compound & system & functional & remark & work function change upon coating [eV] \\
\hline
clean Cu(111) single-crystal surface & ordered monolayer of the thiol C11H25NS (R-SH → RS* + ½ H2, R = 11-aminoundecyl), 4.55 molecules/nm², 1 per cell & optB88-vdW on rev-vdW-DF2 geometries & this kind of calculation missed its lab check; without the metal adatoms that real thiolates bind; such changes were mostly too negative; noisy by about 0.05 eV & -1.40 \\